Calculated properties

amorphous Si34Ti7Te59 oxide; r²SCAN+rVV10 (remark: a learned potential made the glass); mass density ρm 4.441 g/cm³; Young modulus 52.4 GPa; cation coordination number (mean) 4.14; mean bond distance 1.843 angstrom; formation energy per atom -1.87 eV per atom
a-Co-Ta-Hf (20 at.% Ta and 13 at.% Hf, balance Co); DFT (r2SCAN) (remark: a learned potential made the glass); mass density ρm 12.24 g/cm³; average CN 12.4; mean bond distance 2.674 angstrom; formation energy per atom -0.0287 eV per atom
amorphous Ge15Sb10Se51Te24; r²SCAN+rVV10 (remark: a learned potential made the glass); mass density ρm 4.836 g/cm³; Young modulus 17.1 GPa; average CN 2.45; mean bond distance 2.535 angstrom; formation energy per atom -0.101 eV per atom
glassy indium silicon magnesium oxide (In0.64Si0.3Mg0.06O1.62); r²SCAN+rVV10 (remark: a learned potential made the glass); mass density ρm 5.319 g/cm³; Young modulus 90.0 GPa; cation coordination number (mean) 5.08; mean bond distance 2.019 angstrom; formation energy per atom -2.23 eV per atom
amorphous Fe54Co28B12P6; DFT (r2SCAN) (remark: a learned potential made the glass); mass density ρm 7.615 g/cm³; average CN 12.3; mean bond distance 2.491 angstrom; formation energy per atom -0.0197 eV per atom
glassy Se-Te-In-As (22 at.% Te, 16 at.% In and 7 at.% As, balance Se); r²SCAN+rVV10 (remark: a learned potential made the glass); mass density ρm 5.201 g/cm³; Young modulus 21.5 GPa; average CN 2.80; mean bond distance 2.627 angstrom; formation energy per atom -0.190 eV per atom
glassy aluminum strontium silicon oxide (Al0.59Sr0.22Si0.19O1.485); r²SCAN+rVV10 (remark: a learned potential made the glass); mass density ρm 3.213 g/cm³; Young modulus 88.1 GPa; cation coordination number (mean) 4.72; mean bond distance 2.014 angstrom; formation energy per atom -3.21 eV per atom
amorphous Sb46Ge24Te30; r²SCAN+rVV10 (remark: a learned potential made the glass); mass density ρm 5.912 g/cm³; Young modulus 32.2 GPa; average CN 3.06; mean bond distance 2.782 angstrom; formation energy per atom 0.0874 eV per atom
glassy Se-As-Ge (23 at.% As and 19 at.% Ge, balance Se); r²SCAN+rVV10 (remark: a learned potential made the glass); mass density ρm 4.303 g/cm³; Young modulus 16.3 GPa; average CN 2.61; mean bond distance 2.409 angstrom; formation energy per atom -0.122 eV per atom
glassy hafnium zirconium lutetium titanium oxide (Hf0.51Zr0.29Lu0.12Ti0.08O1.94); r²SCAN+rVV10 (remark: a learned potential made the glass); mass density ρm 7.863 g/cm³; Young modulus 144 GPa; cation coordination number (mean) 6.37; mean bond distance 2.119 angstrom; formation energy per atom -3.68 eV per atom
glassy Sn-In-Zr-O (cation ratio Sn:In:Zr = 80:14:6); r²SCAN+rVV10 (remark: a learned potential made the glass); mass density ρm 6.553 g/cm³; Young modulus 134 GPa; cation coordination number (mean) 5.94; mean bond distance 2.091 angstrom; formation energy per atom -1.86 eV per atom
amorphous Si77Y13Mg10 oxide; r²SCAN+rVV10 (remark: a learned potential made the glass); mass density ρm 2.781 g/cm³; Young modulus 74.0 GPa; cation coordination number (mean) 4.33; mean bond distance 1.788 angstrom; formation energy per atom -3.06 eV per atom
glassy Al-Nb-Ta-O (cation ratio Al:Nb:Ta = 79:13:8); r²SCAN+rVV10 (remark: a learned potential made the glass); mass density ρm 3.924 g/cm³; Young modulus 131 GPa; cation coordination number (mean) 4.74; mean bond distance 1.847 angstrom; formation energy per atom -3.13 eV per atom
glassy silicon yttrium oxide (Si0.58Y0.42O1.79); a learned potential; ρ_mass 3.529 g/cm³; number density 72.10 atoms/nm³; mean coordination number (CN) of cations 5.062
glassy Ta-Y-O (cation ratio Ta:Y = 89:11); r²SCAN+rVV10 (remark: a learned potential made the glass); mass density ρm 7.344 g/cm³; Young modulus 87.3 GPa; cation coordination number (mean) 5.78; mean bond distance 2.006 angstrom; formation energy per atom -3.11 eV per atom
glassy Te-Ge-Se (40 at.% Ge and 18 at.% Se, balance Te); r²SCAN+rVV10 (remark: a learned potential made the glass); mass density ρm 5.152 g/cm³; Young modulus 23.0 GPa; average CN 2.82; mean bond distance 2.602 angstrom; formation energy per atom -0.00867 eV per atom
glassy aluminum phosphorus silicon lanthanum oxide (Al0.56P0.24Si0.13La0.07O1.805); r²SCAN+rVV10 (remark: a learned potential made the glass); mass density ρm 3.071 g/cm³; Young modulus 91.4 GPa; cation coordination number (mean) 4.45; mean bond distance 1.797 angstrom; formation energy per atom -3.02 eV per atom
glassy SiBON (22.9 at.% Si, 15.3 at.% B, 48.2 at.% O and 13.6 at.% N); r²SCAN+rVV10 (remark: a learned potential made the glass); mass density ρm 2.243 g/cm³; Young modulus 78.8 GPa; cation coordination number (mean) 3.57; mean bond distance 1.571 angstrom; formation energy per atom -2.33 eV per atom
glassy ITO (In:Sn = 81:19); r²SCAN+rVV10 (remark: a learned potential made the glass); mass density ρm 6.818 g/cm³; Young modulus 107 GPa; cation coordination number (mean) 5.66; mean bond distance 2.141 angstrom; formation energy per atom -1.78 eV per atom
glassy Zr-Lu-O (cation ratio Zr:Lu = 93:7); r²SCAN+rVV10 (remark: a learned potential made the glass); mass density ρm 5.843 g/cm³; Young modulus 133 GPa; cation coordination number (mean) 6.59; mean bond distance 2.145 angstrom; formation energy per atom -3.67 eV per atom
glassy Te-Ge-Se (28 at.% Ge and 10 at.% Se, balance Te); r²SCAN+rVV10 (remark: a learned potential made the glass); mass density ρm 5.264 g/cm³; Young modulus 18.9 GPa; average CN 2.62; mean bond distance 2.641 angstrom; formation energy per atom 0.0289 eV per atom
glassy S-Sb-Te (24 at.% Sb and 18 at.% Te, balance S); r²SCAN+rVV10 (remark: a learned potential made the glass); mass density ρm 4.104 g/cm³; Young modulus 19.0 GPa; mean bond distance 2.482 angstrom; formation energy per atom -0.0661 eV per atom
glassy zirconium yttrium silicon oxide (Zr0.63Y0.3Si0.07O1.85); r²SCAN+rVV10 (remark: a learned potential made the glass); mass density ρm 5.249 g/cm³; Young modulus 126 GPa; cation coordination number (mean) 6.33; mean bond distance 2.168 angstrom; formation energy per atom -3.68 eV per atom
glassy zirconium tantalum oxide (Zr0.58Ta0.42O2.21); r²SCAN+rVV10 (remark: a learned potential made the glass); mass density ρm 6.613 g/cm³; Young modulus 118 GPa; cation coordination number (mean) 6.24; mean bond distance 2.074 angstrom; formation energy per atom -3.37 eV per atom